[DFT (r2SCAN)] interstitial hydrogen in amorphous indium tin zinc oxide (In:Sn:Zn = 3:1:2), total charge -1, r(Sn–H) = 1.73 Å, r(H···O) = 2.28 Å to the nearest O (remark: a learned potential made the glass; this method's wavenumbers just missed their lab check): highest hydrogen mode frequency, harmonic = 1804 cm^-1, Bader charge of the hydrogen atom = -0.35 e